Computed values

Task: estimate the PET-OMat-S (machine-learned potential) result for WTaCN (P-6).
Answer: elastic stiffness coefficient c44 156.8 GPa, Hill-averaged Poisson ratio 0.294, polycrystalline longitudinal elastic wave velocity v_l 5.985 km/s, polycrystalline transverse sound velocity 3.233 km/s and Debye temperature (elastic) 476.4 K

Task: estimate the PET-OMat-S (machine-learned potential) result for barium tritelluride (P-421m).
Answer: elastic stiffness coefficient c44 21.02 GPa, Hill-averaged Poisson ratio 0.275, polycrystalline longitudinal elastic wave velocity v_l 2.913 km/s, polycrystalline transverse sound velocity 1.623 km/s and Debye temperature (elastic) 163.3 K

Q: What does PET-MAD-S 1.6 (machine-learned potential) give for BAlP2 (P-4m2)?
A: The elastic stiffness coefficient c44 is 96.13 GPa.

Task: estimate the PET-MAD-S 1.6 (machine-learned potential) result for Tl2CS (R-3m).
Answer: elastic stiffness coefficient c44 29.15 GPa, Hill-averaged Poisson ratio 0.324, polycrystalline longitudinal elastic wave velocity v_l 3.602 km/s, polycrystalline transverse sound velocity 1.838 km/s and Debye temperature (elastic) 228.6 K